First-principles data

## Sr2Zr2O5Te in I422, at 2 GPa
optB86b-vdW results
calculated band gap: 1.50 eV

## GeSi3O8 in Cmmm, +1.5% biaxial strain in the (001) plane
DFT (PBEsol) results
lattice constant a: 6.074 Å
lattice constant b: 6.124 Å
lattice constant c: 5.433 Å
density: 4.682 g/cm³
mean distance to the nearest neighbour: 1.780 Å
shortest distance from Si to its first shell of neighbours: 1.763 Å

## CaCdCl4, sheet, +3% uniaxial strain in its plane, at right angles to a shortest lattice vector
RPBE results
electron affinity: 4.07 eV

## Hf2RuN3 in I4/mmm
PET-OMat-S (machine-learned potential) results
formation energy: -1.14 eV/atom

## ordered Cd0.5Zn0.5S0.5Se0.5 in Pmm2, -1.6% strain applied along the [001] axis
PET-MAD-S 1.6 (machine-learned potential) results
volume: 23.8 Å³/atom

## 4H-germanium
PBE0 results
calculated band gap: 1.21 eV

## SrCaSn2O6 in P4/mmm
DFT-LDA results
remark: doubtful: it includes the strain energy of another functional's geometry
formation energy: -2.54 eV/atom

## KHg2 in Imma, +2.4% [100] uniaxial strain, lateral dimensions fixed
DFT (PBE) results
calculated band gap: 0.00 eV
observed: unstrained KHg2 (Imma): band gap 0 eV (a metal, no gap)

## ordered HfSn0.5Ge0.5O4 in Immm, +1% biaxial strain parallel to (100), zero out-of-plane strain
DFT (PBEsol) results
energy relative to the unstrained cell: 3.161 meV/atom
mean in-plane stress, positive in tension: 4.243 GPa

## Ta3W2C5 in R-3m, at p = 4 GPa
WC results
remark: doubtful
density of states within about 0.2 eV of the Fermi level: 0.323 states/eV per atom

## ordered MoSe0.75Te1.25 in Pm
PBE+D3(BJ) results
formation energy: -0.36 eV/atom

## MoCoSi in F-43m
revPBE results
density of states within about 0.2 eV of the Fermi level: 1.244 states/eV per atom
mean Fermi velocity: 1.912 10⁵ m/s
spin polarisation near the Fermi level: 46.83 %
largest spin moment on one atom: 0.326 μB